orthorhombic Ag2BiIn (Pmmn) / r2SCAN / formation enthalpy: 0.07 eV/atom